Ta4WRu (110) surface [#123], 6.8 Å slab; DFT (PBEsol); DOS near E_F (about ±0.2 eV): 1.091 states/eV per atom